Simulation summary

Q: What does WC give for face-centered cubic gold?
A: The N(E) within ~0.2 eV of E$_F$ is 0.291 states/eV per atom and the mean magnitude of the group velocity on the Fermi surface is 13.20 10⁵ m/s.

Task: estimate the LDA (VWN) result for rhombohedral titanium monofluoride (TiF) (space group R$\bar{3}$m) (+2% (0001) biaxial strain) (remark: doubtful: the average over energy may be far from the value at the Fermi level itself, and can even change the other way).
Answer: N(E) within ~0.2 eV of E$_F$ 0.411 states/eV per atom and mean magnitude of the group velocity on the Fermi surface 1.196 10⁵ m/s

Q: What does rSCAN give for cubic Ba$_3$InO (space group Pm$\bar{3}$m) (+3% (001) biaxial strain)?
A: The N(E) within ~0.2 eV of E$_F$ is 0.883 states/eV per atom.

Task: estimate the HSE result for orthorhombic ordered Ba$_{0.5}$Sr$_{0.5}$ (space group Pmmn).
Answer: N(E) within ~0.2 eV of E$_F$ 1.066 states/eV per atom and mean magnitude of the group velocity on the Fermi surface 2.233 10⁵ m/s

Task: estimate the HSE result for Y2ZnAlC (space group P4/mmm).
Answer: N(E) within ~0.2 eV of E$_F$ 0.455 states/eV per atom, G$_{Hill}$ 69.41 GPa, VRH Young's modulus 166.6 GPa, elastic tensor component C$_{11}$ 191.9 GPa, elastic tensor component C$_{12}$ 26.58 GPa and elastic tensor component C$_{13}$ 50.48 GPa

Task: estimate the DFT-LDA result for BaSrGa2Al2 (space group P4mm) (remark: doubtful).
Answer: N(E) within ~0.2 eV of E$_F$ 0.221 states/eV per atom

Task: estimate the HSE12s result for tetragonal HfW$_5$Ga$_2$ (space group P$\bar{4}$m2) (remark: doubtful).
Answer: N(E) within ~0.2 eV of E$_F$ 0.277 states/eV per atom

Q: What does DFT-LDA give for orthorhombic AgCu$_3$ (space group Cmmm)?
A: The N(E) within ~0.2 eV of E$_F$ is 0.290 states/eV per atom and the mean magnitude of the group velocity on the Fermi surface is 10.03 10⁵ m/s.

Q: What does HSE give for A15 Mo3Sn (space group Pm-3n) (-3% biaxial strain in the (001) plane, other dimensions held)?
A: The N(E) within ~0.2 eV of E$_F$ is 0.432 states/eV per atom, the elastic strain energy is 58.42 meV atom⁻¹ and the mean in-plane stress (negative in compression) is -20.59 GPa.

Task: estimate the GGA-PBEsol result for tetragonal HfCuAl$_5$ (space group P4/mmm).
Answer: N(E) within ~0.2 eV of E$_F$ 0.441 states/eV per atom

Q: What does HSE give for CdRhNiTl (space group F-43m)?
A: The N(E) within ~0.2 eV of E$_F$ is 0.491 states/eV per atom, the mean magnitude of the group velocity on the Fermi surface is 5.599 10⁵ m/s, the elastic tensor component C$_{11}$ is 104.0 GPa, the elastic tensor component C$_{12}$ is 154.0 GPa and the elastic tensor component C$_{44}$ is 67.89 GPa.

Q: What does HSE give for Au2SiSb (space group R-3m) (on the lattice of Au2GeSb)?
A: The N(E) within ~0.2 eV of E$_F$ is 0.369 states/eV per atom and the mean magnitude of the group velocity on the Fermi surface is 11.79 10⁵ m/s.

Task: estimate the r²SCAN result for orthorhombic Hf$_2$Sn (space group Cmmm) (-1% (100) biaxial strain).
Answer: N(E) within ~0.2 eV of E$_F$ 0.597 states/eV per atom, elastic strain energy 1.862 meV atom⁻¹ and mean in-plane stress (negative in compression) -1.382 GPa

Task: estimate the DFT-LDA result for tetragonal YRu$_2$Cu$_2$C (space group P4/mmm) (in the YRu$_2$Zn$_2$C lattice).
Answer: N(E) within ~0.2 eV of E$_F$ 0.807 states/eV per atom

Task: estimate the MS2 result for rhombohedral YNiAuZn (space group R3m).
Answer: N(E) within ~0.2 eV of E$_F$ 0.565 states/eV per atom and mean magnitude of the group velocity on the Fermi surface 5.349 10⁵ m/s

Q: What does HSE give for Ru3Al5 (space group P2/m)?
A: The N(E) within ~0.2 eV of E$_F$ is 0.323 states/eV per atom, the G$_{Hill}$ is 64.77 GPa, the VRH Young's modulus is 167.0 GPa, the ν$_{VRH}$ is 0.289, the polycrystalline longitudinal sound velocity is 6.047 km/s and the transverse wave speed c$_T$ in a polycrystalline solid is 3.292 km/s.

Q: What does GGA-PBEsol give for orthorhombic WCoPt (space group Imm2) (-2% [010] uniaxial strain)?
A: The N(E) within ~0.2 eV of E$_F$ is 0.767 states/eV per atom, the mean magnitude of the group velocity on the Fermi surface is 3.944 10⁵ m/s, the elastic strain energy is 3.634 meV atom⁻¹ and the axial stress under uniaxial loading (tensile positive) is -4.361 GPa.

Q: What does HSE give for tetragonal BaCa$_4$Cd (space group P4/mmm) (+3% (001) biaxial strain)?
A: The N(E) within ~0.2 eV of E$_F$ is 0.891 states/eV per atom and the mean in-plane stress (negative in compression) is 0.486 GPa.

Q: What does GGA-PBEsol give for rock-salt InN (space group Fm-3m) (+1.5% uniaxial strain along [110])?
A: The N(E) within ~0.2 eV of E$_F$ is 0.029 states/eV per atom, the elastic strain energy is 2.301 meV atom⁻¹ and the axial stress under uniaxial loading (tensile positive) is 3.873 GPa.

Task: estimate the HISS result for orthorhombic V$_5$Si (space group Cmmm) (external pressure of 3 GPa).
Answer: N(E) within ~0.2 eV of E$_F$ 0.474 states/eV per atom

Q: What does GGA-PBEsol give for TiInSeS (space group R3m)?
A: The N(E) within ~0.2 eV of E$_F$ is 0.527 states/eV per atom, the mean magnitude of the group velocity on the Fermi surface is 4.041 10⁵ m/s, the orientationally averaged unscreened plasma frequency is 3.596 eV, the intraband plasma frequency ω$_p$ (E ∥ ab) is 4.126 eV, the intraband plasma energy for polarisation parallel to the c axis is 2.178 eV and the product of resistivity and electron mean free path, averaged over directions is 18.21 10⁻¹⁶ Ω m².

Q: What does TPSS give for orthorhombic Rh$_2$CdIn$_3$ (space group Fmmm)?
A: The N(E) within ~0.2 eV of E$_F$ is 0.481 states/eV per atom.

Q: What does rev-vdW-DF2 give for TiSnTe6 (space group Pm)?
A: The N(E) within ~0.2 eV of E$_F$ is 0.572 states/eV per atom.

Task: estimate the DFT-LDA result for ZrTa2Mo6 (space group P-31m).
Answer: N(E) within ~0.2 eV of E$_F$ 0.630 states/eV per atom

Q: What does mBEEF give for cubic Zr$_2$MoRh (space group Fm$\bar{3}$m)?
A: The N(E) within ~0.2 eV of E$_F$ is 0.692 states/eV per atom and the mean magnitude of the group velocity on the Fermi surface is 4.598 10⁵ m/s.

Task: estimate the DFT-LDA result for hexagonal Ca$_3$ZnAl$_3$Ga$_2$ (space group P$\bar{6}$2m).
Answer: N(E) within ~0.2 eV of E$_F$ 0.415 states/eV per atom

Q: What does MS-B86bl give for tetragonal BaAuGe$_3$ (space group I4mm) (in the BaIrGe$_3$ lattice)?
A: The N(E) within ~0.2 eV of E$_F$ is 0.211 states/eV per atom.

Task: estimate the GGA-PBEsol result for In2Al3As3Bi2 (space group R3m) (on the lattice of In2Al3As3Sb2).
Answer: N(E) within ~0.2 eV of E$_F$ 0.160 states/eV per atom

Task: estimate the MS2 result for trigonal Nb$_2$SnSSe$_5$ (space group P3m1).
Answer: N(E) within ~0.2 eV of E$_F$ 0.512 states/eV per atom

Task: estimate the GGA-PBEsol result for TaPtCu4 (space group F-43m).
Answer: N(E) within ~0.2 eV of E$_F$ 0.547 states/eV per atom, G$_{Hill}$ 99.85 GPa, VRH Young's modulus 260.6 GPa, elastic tensor component C$_{11}$ 353.5 GPa, elastic tensor component C$_{12}$ 157.8 GPa and elastic tensor component C$_{44}$ 101.2 GPa

Task: estimate the GGA-PBEsol result for orthorhombic RuPdZnGa (space group Pmmm).
Answer: N(E) within ~0.2 eV of E$_F$ 0.387 states/eV per atom, mean magnitude of the group velocity on the Fermi surface 5.035 10⁵ m/s, G$_{Hill}$ 84.88 GPa, VRH Young's modulus 222.7 GPa, orientationally averaged unscreened plasma frequency 5.060 eV and product of resistivity and electron mean free path, averaged over directions 12.45 10⁻¹⁶ Ω m²

Q: What does LAK give for SrHfIr2Al (space group I-4m2)?
A: The N(E) within ~0.2 eV of E$_F$ is 0.522 states/eV per atom.